Simulation summary

We ran r²SCAN + spin-orbit coupling on C6H18Cl2N2O2 (P-1) and found that its E_g (r2SCAN+SOC) is 5.99 eV. When NiPd(BO3)2 (R-3) is calculated with r²SCAN+U, the mean net atomic charge of Ni from Bader analysis is 1.44 e, the mean net atomic charge of Pd from Bader analysis is 1.59 e, the mean net atomic charge of B from Bader analysis is 2.42 e and the mean net atomic charge of O from Bader analysis is -1.31 e. We ran r²SCAN+U on trigonal Ba3Fe2InO9 (P-3m1) and found that its ρλ figure of merit along the worst transport axis is 81.8 ×10⁻¹⁶ Ω m² and its degree of transport spin polarisation is 98 %. When hexagonal LaIr6Ge4 (P-6m2) is calculated with r2SCAN, the number of 4s electrons per germanium atom in filled states is 1.4, the E_F-referenced center of mass of the occupied Ge 4s partial DOS is -9.91 eV, the number of 4p electrons per germanium atom in filled states is 2.8 and the E_F-referenced center of mass of the occupied Ge 4p partial DOS is -4.77 eV.